First-principles data

1. tetragonal Ti3MoCu2 (space group #123): HSE electronic DOS in a window of about ±0.4 eV centered on the Fermi energy 0.809 states/eV per atom, C11 216.8 GPa, C12 110.9 GPa, C13 110.8 GPa, C33 167.9 GPa, C44 -33.37 GPa
2. TiNbAl3Pt3 (space group Pmm2): BEEF-vdW electronic DOS in a window of about ±0.4 eV centered on the Fermi energy 0.682 states/eV per atom, alloy formation enthalpy from the Pmmn parent compounds Nb2Al3Pt3 and Ti2Al3Pt3 0.961 meV atom⁻¹
3. monoclinic NiC4N2H8O4 (space group #12): HSEsol conduction-band effective mass 1.59 m_0
4. trigonal Ta2WMoN4 (space group #156), neutral antisite Ta on the Mo sublattice, 32-atom cell: r²SCAN+rVV10 electronic DOS in a window of about ±0.4 eV centered on the Fermi energy 0.270 states/eV per atom
5. monoclinic HfTiN2(100) surface (space group #12), 9.3 Å film: r²SCAN electronic DOS in a window of about ±0.2 eV centered on the Fermi energy 0.394 states/eV per atom
6. rhombohedral In3GaS3Se3 (space group #146), neutral S monovacancy, 40-atom cell, from the pure elements: rMS-RPBEl (remark: doubtful: it includes the strain energy of another functional's geometry) formation enthalpy 1.51 eV
7. monoclinic AgGe2P3 (space group #9): DFT-LDA (remark: doubtful: it includes the strain energy of another functional's geometry) heat of formation 0.01 eV/atom
8. Ba4Hg2AsP3 (space group P1): r²SCAN (remark: doubtful: it includes the strain energy of another functional's geometry) heat of formation -1.01 eV/atom
9. MgBiS2Br (space group C2/m), (100) surface, 12.6 Å film: vdW-DF-C09 (remark: doubtful: it includes the strain energy of another functional's geometry) γ_surf 0.64 J m-2
10. orthorhombic HfZrBi (space group #62): optB88-vdW electronic DOS in a window of about ±0.4 eV centered on the Fermi energy 0.788 states/eV per atom
11. tetragonal CaPd4P2 (space group #136): GGA-PBEsol bulk modulus B_0 153 GPa
12. monoclinic Mo3S2SeTe3 (space group #8), substitutional In on the Mo site (next to 1 S, 2 Se and 3 Te), 1 in 15: r²SCAN+rVV10 computed largest gap near E_F 0.307 eV, computed energy separation between the highest filled and lowest empty states 0.307 eV